Calculated properties

| Compound | Case | Functional | Remark | Result |
|---|---|---|---|---|
| encounter complex in the gas-phase protolytic reaction of W(OH)₃Cl₂ with H₂O yielding W(OH)₄Cl and HCl | spin multiplicity 2 | ωB97X-D3(BJ) | - | entropy at 298 K and 1 bar relative to the separated reactants -138.6 J/(mol K); total Hirshfeld charge on the first reactant's atoms -0.21 e; net spin population on the first reactant's atoms 0.98 |
| amorphous In-Ga-Zn-O (In:Ga:Zn = 2:3:1) | Ga atom (bonded to 4 O; 3.99 Å from the defect) at interstitial H (charge +1; as a hydroxyl; nearest metals Zn at 2.3 Å, Zn at 2.4 Å, Ga at 2.4 Å, Ga at 2.5 Å and In at 3.0 Å) | r2SCAN meta-GGA | not checked against measurements; a learned potential made the glass; without the cell's charged background, about 0.2 eV higher per unit of positive charge; with the core hole its sign may differ | initial-state Ga 1s binding-energy shift (relative to its element's mean in the defect-free film) -0.22 eV; initial-state Ga 1s binding-energy shift (relative to the same atom without the defect) 0.06 eV |
| amorphous In-Ga-Zn-O (In:Ga:Zn = 1:2:1) | H atom (neighbours Ga at 1.58 Å (which has 3 O); nearest O at 2.45 and 2.64 Å) at an O vacancy with one H 2.0 Å away (charge 0; as H on metal; the missing O was bonded to 2 Ga and 1 Zn; the metals nearest to the vacant site are Ga at 1.6 Å, Zn at 2.1 Å, Ga at 2.3 Å, Ga at 3.1 Å and Zn at 3.1 Å) | HSE06 on r2SCAN geometries | a learned potential made the glass; this form is never the stable one in HSE06 | net s spin on the atom (in its PAW sphere) 0.008 electrons |
| amorphous In₂O₃ (a-In₂O₃) | In atom (bonded to 5 O; to 6 O without the defect; 2.99 Å from the defect) at interstitial H (charge -1; as a hydroxyl; nearest metals In at 2.5 Å, In at 2.6 Å, In at 2.6 Å, In at 2.7 Å and In at 3.0 Å) | r2SCAN meta-GGA | not checked against measurements; a learned potential made the glass; it may ionize in a larger cell; metals trap two of the electrons, and in HSE06 such forms are almost never as stable as charge +1; includes a lasting rearrangement of the glass; without the cell's charged background, about 0.2 eV higher per unit of positive charge; with the core hole its sign may differ | initial-state In 1s binding-energy shift (relative to its element's mean in the defect-free film) 0.06 eV; initial-state In 1s binding-energy shift (relative to the same atom without the defect) 0.33 eV |
| m-hafnium(IV) oxide | oxygen divacancy, first O site 4-coordinate by Hf, mean 2.20 Å, second O site 4-coordinate by Hf, mean 2.20 Å, spin-only moments 0 μB (charge 0) and 1 μB (charge -1), charge 0 in a higher-lying local minimum | HSE06 + one-dimensional multiphonon theory | other routes probably dominate; such values missed their lab check badly, and real capture can be far faster | direct multiphonon capture cross-section at 300 K (electron capture at charge 0) 3.9e-18 cm²; direct multiphonon capture cross-section at 150 K (electron capture at charge 0) 5.3e-18 cm²; direct multiphonon capture cross-section at 450 K (electron capture at charge 0) 3.1e-18 cm²; direct multiphonon capture coefficient at 300 K (electron capture at charge 0) 3.6e-11 cm³/s; activation energy of the capture cross-section near 300 K (electron capture at charge 0) -0.01 eV |
| a-SiO₂ terminated by OH at an areal density of 4.1 nm⁻² | band of the Hf-O stretch of OH bonded to Hf (mixed with the motion of the slab's own bonds; the lower in wavenumber of 2 such; one mode per cell) at the reacting site after the step O-H* + O-Hf(OH)3* → (O)2Hf(OH)2* + H2O (earlier: HfCl4 binds at O-H and loses Cl as HCl, then H2O replaces the grafted group's Cl with OH, releasing HCl (three times)), supercell cross-section 1.5 nm² | DFT (PBEsol) | such values missed their lab check in r2SCAN+rVV10; one small patch, and a learned potential made the glass; the product may have lower forms; less sure, as it couples to atoms that were held | harmonic wavenumber 602 cm-1 |
| gas-phase dissociative electron attachment e⁻ + LaEt2(OH) → LaEt2⁻ (rearranged) + OH | - | r2SCAN-D4//ωB97X-D3(BJ) | not checked against measurements | thermochemical threshold energy at 0 K 4.66 eV |
| Si-O bond cleavage in the Si(OH)₃-OC₂H₅ cluster model of deposited SiO₂ by HF in aqueous solution | associative attack at 1 molar etchant, with 3 more water molecules included explicitly | PBE0-D3(BJ)/SMD//B3LYP-D4 | this method missed its lab check | Gibbs energy barrier at 25 °C (largest rise from the reactants or any minimum reached first) 67.8 kJ/mol; log10 of the Eyring rate per bond in s⁻¹ (25 °C, 1 mol/L of etchant) 0.9 |
| surface reaction CH₃CH₂I_ads → CH₃CHI_ads + H_ads on Ir(111) with 11.6 × 10¹⁴ cm⁻² of preadsorbed F | cell cross-section 1.03 nm^2 | RPBE//rev-vdW-DF2 | - | activation barrier from the adsorbed reactant 1.27 eV; reverse activation barrier from the separately adsorbed products 0.64 eV; energy of the transition state less that on the clean surface, both relative to the gas -0.69 eV |
| wurtzite Al₀.₆₇Sc₀.₃₃N(0001) thin-film capacitor with its top and bottom Mo(110) electrodes shorted together | 8 cation planes thick, ordered alloy with zigzag chains of the rarer cation, bcc Mo strained to fit the film, abrupt single-domain model, with 1/3 N removed for each outermost cation at its top interface, polarized away from the top interface | RPBE on r2SCAN+rVV10 geometries | not checked against measurements | shift of the top interface's electron barrier from the stoichiometric interface's -0.20 eV |
| gaseous SeMe | name: methylselenium | binary-encounter-Bethe (BEB) theory on G0W0 levels//ωB97X-D3(BJ) | not checked against measurements | electron energy at the peak of the ionization cross section 61 eV |
| bcc W Σ9 (114)[1-10] symmetrical tilt grain boundary containing S | interstitial site, solute coverage 4.69 atoms/nm² | r2SCAN + Landauer transport | this method missed its lab check on pure metals' clean boundaries; the solute changed the boundary's structure; may not be converged | specific resistance added to the clean boundary's 0.53 fΩ m²; specific resistance 1.85 fΩ m²; mean electron reflection probability 61.7 %; Landauer conductance per area 0.3329 ×10¹⁵ S/m² |